two-layer WSSe stack with atomic planes Se, W, S, S, W, Se from bottom to top, in the intermediate stacking halfway between AbA BcB and AbA CaC, at +4% biaxial strain, sites lettered from the bottom, anions in capitals / DFT (LDA) (remark: not checked against measurements) / ΔE relative to AbA BcB stacking: 21.44 meV per unit cell / spacing of the atomic planes bounding the van der Waals gap: 2.973 Å